DFT results

Crystal & Symmetry & Theory & Result \\
\hline
orthorhombic CoO₄SnZn & #74 & r2SCAN+U & net magnetic moment 0.00 μB/atom \\
RbLuAs2S7 & C2 & r2SCAN+rVV10 & mean Bader basin volume (Rb) 30.2 Å³; mean Bader basin volume (Lu) 13.9 Å³; mean Bader basin volume (As) 14.3 Å³; mean Bader basin volume (S) 31.8 Å³ \\